orthorhombic ordered Cd0.5Mg0.5BrI (No. 25) was studied in PBE+D3(BJ), where its density equals 4.257 g/cm³, its mean distance to the nearest neighbour equals 2.649 Å, its lattice constant a equals 4.222 Å, its lattice constant b equals 4.232 Å, its lattice constant c equals 12.01 Å and its mean distance from the Mg site to its 4 nearest neighbours equals 2.633 Å.
orthorhombic ordered Ta0.5Nb0.5C (No. 59) was studied in r²SCAN, where its density equals 11.03 g/cm³, its mean distance to the nearest neighbour equals 2.223 Å, its lattice constant a equals 3.165 Å, its lattice constant b equals 4.476 Å, its lattice constant c equals 6.329 Å and its mean distance from the C site to its 6 nearest neighbours equals 2.238 Å.
rhombohedral Al2B3P5 (No. 160) was studied in r²SCAN, where its density equals 2.675 g/cm³, its mean distance to the nearest neighbour equals 2.061 Å, its lattice constant a equals 3.453 Å, its lattice constant c equals 43.53 Å and its mean distance from the P site to its first shell of neighbours equals 2.124 Å.
GeSn2N4 (Pm) was studied in GGA-PBEsol, where its density equals 5.849 g/cm³, its mean distance to the nearest neighbour equals 1.939 Å, its lattice constant a equals 8.458 Å, its lattice constant b equals 3.306 Å, its lattice constant c equals 8.484 Å and its β of the conventional cell equals 118.8 °.
L11 CoPt (R-3m) was studied in GGA-PBEsol, where its density equals 16.13 g/cm³, its mean distance to the nearest neighbour equals 2.623 Å, its lattice constant a equals 2.666 Å, its lattice constant c equals 12.74 Å and its shortest distance from Pt to another atom equals 2.623 Å. Experimentally, CoPt (phase not stated) has a density of 15.74 g/cm³ (annealed, partially ordered).
GeSiO4 (P-421m) was studied in GGA-PBE, where its density equals 5.141 g/cm³, its mean distance to the nearest neighbour equals 1.804 Å, its lattice constant a equals 4.354 Å, its lattice constant c equals 5.611 Å and its mean distance from the Ge site to its 6 nearest neighbours equals 1.900 Å.
Hg5S3Se2 (R3m) was studied in GGA-PBE, where its density equals 7.319 g/cm³, its mean distance to the nearest neighbour equals 2.618 Å, its lattice constant a equals 4.318 Å, its lattice constant c equals 52.98 Å and its mean distance from the Hg site to its 4 nearest neighbours equals 2.647 Å.
Within GGA-PBE, tetragonal Ir3Ni2Si10 (No. 139) is found to have a density of 7.335 g/cm³, a mean distance to the nearest neighbour of 2.407 Å, a lattice constant a of 3.963 Å, a lattice constant c of 28.10 Å and a mean distance from the Ir site to its 8 nearest neighbours of 2.465 Å.